Calculated properties

crystal & space group & case & theory & remark & result \\
\hline
PbTlBr$_3$ & Cmcm, #63 & bromine-site sulfur (2-fold site), 1 out of 18 & BLYP & doubtful: it includes the strain energy of another functional's geometry & energy of substitution 2.36 eV \\
SnIn$_2$Se & I-42d, #122 & (110) face, 4.5 Å thick film & r2SCAN & - & conduction band minimum below the vacuum level 3.65 eV \\
Ru$_6$NbTa$_2$Ti$_3$ & P4mm, #99 & tantalum-site tungsten (site 2 of 2), 1 out of 4 & SCAN & doubtful: it includes the strain energy of another functional's geometry & energy of substitution 1.49 eV \\
NbTaC$_2$ & R3m, #160 & neutral carbon vacancy (site 2 of 2), 28-atom simulation cell & r2SCAN & - & average outward relaxation of the first-neighbor shell around the defect 0.024 Å; max. displacement of host atoms 0.056 Å \\